Q: What does r2SCAN give for Zr3GaN (Cmcm)?
A: The shear modulus of elasticity is 97 GPa and the modulus of elasticity in tension is 241 GPa.

Q: What does r2SCAN give for monoclinic YSc₃O₆ (P2₁/m)?
A: The shear modulus of elasticity is 91 GPa and the modulus of elasticity in tension is 235 GPa.

Task: estimate the r2SCAN result for orthorhombic YCoSi₂ (Cmcm).
Answer: shear modulus of elasticity 66 GPa and modulus of elasticity in tension 169 GPa

Q: What does r2SCAN give for rocksalt LaTe?
A: The shear modulus of elasticity is 23 GPa and the modulus of elasticity in tension is 62 GPa.

Task: estimate the r2SCAN+rVV10 result for tetragonal Ta₂Cu (I4/mcm).
Answer: shear modulus of elasticity 103 GPa and modulus of elasticity in tension 267 GPa

Q: What does r2SCAN give for Ag2InGaS4 (I-4)?
A: The shear modulus of elasticity is 17 GPa and the modulus of elasticity in tension is 48 GPa.

Q: What does r2SCAN give for BaSrPb6 (R-3m)?
A: The shear modulus of elasticity is 13 GPa and the modulus of elasticity in tension is 34 GPa.

Q: What does r2SCAN give for orthorhombic Ti₄ZnN₂ (Cmcm)?
A: The shear modulus of elasticity is 124 GPa and the modulus of elasticity in tension is 306 GPa.

Task: estimate the PBEsol result for cubic Ti₆InSb (Pm3̄).
Answer: shear modulus of elasticity 41 GPa and modulus of elasticity in tension 112 GPa

Q: What does r2SCAN give for hexagonal TiTe (P6₃/mmc)?
A: The shear modulus of elasticity is 44 GPa and the modulus of elasticity in tension is 107 GPa.

Q: What does r2SCAN+rVV10 give for tetragonal ThSiTe (I4/mmm)?
A: The shear modulus of elasticity is 47 GPa and the modulus of elasticity in tension is 119 GPa.

Task: estimate the r2SCAN+rVV10 result for orthorhombic MgGeN₂ (Pna2₁).
Answer: shear modulus of elasticity 91 GPa and modulus of elasticity in tension 231 GPa

Q: What does r2SCAN give for rhombohedral Zn₂InSbO₆ (R3)?
A: The shear modulus of elasticity is 74 GPa and the modulus of elasticity in tension is 195 GPa.

Task: estimate the r2SCAN result for Mg3MoO6 (R-3).
Answer: shear modulus of elasticity 72 GPa and modulus of elasticity in tension 185 GPa

Q: What does r2SCAN+rVV10 give for cubic MnN (F4̄3m)?
A: The shear modulus of elasticity is 38 GPa and the modulus of elasticity in tension is 105 GPa.

Q: What does r2SCAN give for SrAs2P (C2/m)?
A: The shear modulus of elasticity is 22 GPa and the modulus of elasticity in tension is 58 GPa.

Task: estimate the r2SCAN+rVV10 result for cubic LaBi (Fm3̄m).
Answer: shear modulus of elasticity 31 GPa and modulus of elasticity in tension 78 GPa

Task: estimate the r2SCAN result for orthorhombic NaNiSbO₄ (Imma).
Answer: shear modulus of elasticity 44 GPa and modulus of elasticity in tension 117 GPa

Task: estimate the r2SCAN result for Ti3SnO8 (P2).
Answer: shear modulus of elasticity 92 GPa and modulus of elasticity in tension 242 GPa

Q: What does r2SCAN give for tetragonal Mo₂N?
A: The shear modulus of elasticity is 94 GPa and the modulus of elasticity in tension is 257 GPa.
Experimentally, Mo2N (fcc, Fm-3m) has a Young's modulus of 401 GPa (film, nanoindentation).

Task: estimate the r2SCAN+U result for trigonal NiGeTeO₆ (P3̄1c).
Answer: shear modulus of elasticity 82 GPa and modulus of elasticity in tension 211 GPa

Task: estimate the r2SCAN result for wolframite-type InTaO₄.
Answer: shear modulus of elasticity 76 GPa and modulus of elasticity in tension 202 GPa

Task: estimate the r2SCAN result for tetragonal ordered Sn₀.₂₅Ge₀.₇₅ (P4̄m2).
Answer: shear modulus of elasticity 42 GPa and modulus of elasticity in tension 103 GPa

Task: estimate the r2SCAN+rVV10 result for monoclinic ZnC₄O₄·2H₂O (C2/c).
Answer: shear modulus of elasticity 15 GPa and modulus of elasticity in tension 41 GPa